Calculated properties

| formula | space group | system | method | remark | result | lab value |
|---|---|---|---|---|---|---|
| InCsBr2 | R-3m, No. 166 | +1.5% biaxial strain parallel to (0001) | DFT-r2SCAN | - | V/N 42.6 A^3/atom | - |
| W4GeSi7 | Pmm2, No. 25 | - | DFT-r2SCAN | - | a-axis length 3.226 Å; b-axis lattice constant 6.455 Å; lattice parameter c 7.847 Å; D_calc 10.21 g/cm³; nearest-neighbor distance averaged over all atoms 2.586 Å | - |
| cinnabar (HgS) | P3221 | - | HSE06+D3(BJ) | - | theoretical energy gap 2.12 eV | band gap = 2.03 eV (α, direct) |
| AlCaSb | I4/mmm, No. 139 | - | DFT (LDA) | - | enthalpy of formation -0.57 eV per atom | - |
| GaAl2InAs2Sb2 | Pm, No. 6 | +1.5% biaxial strain parallel to (010) | DFT-r2SCAN | - | minimum optical phonon frequency ω_min at the Γ point (imaginary modes negative) 46.16 cm^-1 | - |
| Al2Zr6P | P-62m, No. 189 | - | DFT-PBEsol | without LO-TO splitting | highest-frequency Γ mode without LO–TO splitting 371 cm^-1 | - |
| KHI2 | R-3m, No. 166 | - | DFT-r2SCAN | - | minimum optical phonon frequency ω_min at the Γ point (imaginary modes negative) 40.18 cm^-1; average high-frequency dielectric constant 2.651; directionally averaged long-wavelength refractive index 1.628; refractive index difference ne − no 0.372 | - |
| Al2GaP3 | R3 | - | OFR2 | - | V/N 20.2 A^3/atom | - |